Calculated properties

* F at the bcc Mo Σ13 (510)[001] symmetric tilt boundary, areal solute density 1/0.76 nm⁻²: PBEsol (remark: only its sign in r2SCAN was checked against measurements) Rice-Wang change in the work of separation per solute atom (negative if embrittling) (solute left where the cleavage finds it) -2.78 eV